DFT results

Within r²SCAN, W3SiP2 (#187) (no spin) is found to have a density of 12.15 g/cm^3, an E_coh per atom of 6.21 eV per atom and a DOS(EF) of 0.442 per eV per atom.

lithium chromium telluride (LiCrTe2) (#164) was studied in r²SCAN+rVV10, where its density equals 5.65 g/cm^3, its E_compound − E_competing phases equals -20 meV per atom and its E_coh per atom equals 3.34 eV per atom.

TlH2PO3 (P1) was studied in r²SCAN+rVV10, where its density equals 4.96 g/cm^3 and its E_coh per atom equals 4.16 eV per atom.

sulvanite copper niobium sulfide was studied in r²SCAN+rVV10, where its density equals 4.25 g/cm^3, its E_compound − E_competing phases equals -43 meV per atom and its E_coh per atom equals 4.62 eV per atom.

Within r²SCAN, SrHg3 intermetallic (#194) is found to have a density of 10.51 g/cm^3, an E_coh per atom of 1.26 eV per atom and a DOS(EF) of 0.52 per eV per atom.

niobium dioxyfluoride (#28) was studied in r²SCAN, where its density equals 3.97 g/cm^3 and its E_coh per atom equals 6.31 eV per atom. Experimentally, NbO2F (cubic, Pm-3m) has a density of 4 g/cm³ (298 K).

Within r²SCAN, KInCl2F2 (#63) is found to have a density of 3.13 g/cm^3, an E_compound − E_competing phases of 4 meV per atom and an E_coh per atom of 3.60 eV per atom.

Within r²SCAN+rVV10, Tc3O8F5 (P-1) is found to have a density of 4.19 g/cm^3, an E_compound − E_competing phases of 23 meV per atom and an E_coh per atom of 4.65 eV per atom.

TaSeS (#160) was studied in rev-vdW-DF2, where its density equals 7.85 g/cm^3, its E_compound − E_competing phases equals 2 meV per atom and its DOS(EF) equals 0.88 per eV per atom.

Within r²SCAN, strontium gold silicide (SrAu2Si2) (#139) is found to have a density of 9.00 g/cm^3, an E_compound − E_competing phases of 7 meV per atom, an E_coh per atom of 4.12 eV per atom and a DOS(EF) of 0.296 per eV per atom.

Within r²SCAN, hafnium tantalum nitride (HfTaN2) (#194) is found to have a density of 14.56 g/cm^3, an E_coh per atom of 7.44 eV per atom and a DOS(EF) of 0.446 per eV per atom.

Within r²SCAN, ReSi2 (I4/mmm) is found to have a density of 10.28 g/cm^3, an E_compound − E_competing phases of 234 meV per atom, an E_coh per atom of 5.78 eV per atom and a DOS(EF) of 0.40 per eV per atom. As measured, it has a density of 10.84 g/cm³ (tetragonal).

Li2AuBi intermetallic (#216) was studied in r²SCAN+rVV10, where its density equals 9.25 g/cm^3, its E_compound − E_competing phases equals 24 meV per atom, its E_coh per atom equals 2.85 eV per atom and its DOS(EF) equals 0.10 per eV per atom.

Within r²SCAN+rVV10, lithium bismuth sulfide (LiBiS2) (#166) is found to have a density of 5.49 g/cm^3, an E_compound − E_competing phases of -9 meV per atom and an E_coh per atom of 3.45 eV per atom.

Within r²SCAN+rVV10, ZrSnSe2S2 (#164) is found to have a density of 4.86 g/cm^3, an E_compound − E_competing phases of 9 meV per atom and an E_coh per atom of 4.61 eV per atom.

Within r²SCAN, LaMgZn intermetallic (#189) is found to have a density of 5.01 g/cm^3, an E_compound − E_competing phases of -9 meV per atom, an E_coh per atom of 2.66 eV per atom and a DOS(EF) of 0.85 per eV per atom.

K2Si3O7 (#166) was studied in r²SCAN, where its density equals 3.19 g/cm^3, its E_compound − E_competing phases equals 80 meV per atom and its E_coh per atom equals 5.70 eV per atom.

Within r²SCAN+rVV10, α-manganese selenide is found to have a density of 5.66 g/cm^3, an E_compound − E_competing phases of 27 meV per atom and an E_coh per atom of 3.98 eV per atom. In the lab, MnSe (Fm-3m) shows a density of 5.45 g/cm³ and a cohesive energy of 680 kJ/mol (heats of formation).

Within r²SCAN+rVV10, RbBS4 (#15) is found to have a density of 2.52 g/cm^3, an E_compound − E_competing phases of 33 meV per atom and an E_coh per atom of 3.92 eV per atom.

Th2Sb2AsS (#99) was studied in r²SCAN+rVV10, where its density equals 8.77 g/cm^3, its E_compound − E_competing phases equals -7 meV per atom, its E_coh per atom equals 5.48 eV per atom and its DOS(EF) equals 0.26 per eV per atom.

Within r²SCAN+rVV10, Ac4Sb3Br (#221) is found to have a density of 7.59 g/cm^3, an E_compound − E_competing phases of 20 meV per atom, an E_coh per atom of 4.66 eV per atom and a DOS(EF) of 0.38 per eV per atom.

titanium tin oxide (Ti2SnO6) (#15) was studied in r²SCAN, where its density equals 5.15 g/cm^3, its E_compound − E_competing phases equals 20 meV per atom and its E_coh per atom equals 6.12 eV per atom.

Nb3As2Se5 (#221) was studied in r²SCAN, where its density equals 7.11 g/cm^3, its E_compound − E_competing phases equals 65 meV per atom and its E_coh per atom equals 4.55 eV per atom.

Within r²SCAN+rVV10, tetragonal indium monotelluride (#140) is found to have a density of 6.28 g/cm^3, an E_compound − E_competing phases of 67 meV per atom and an E_coh per atom of 2.95 eV per atom. Experimentally, it has a density of 6.29 g/cm³ (298 K).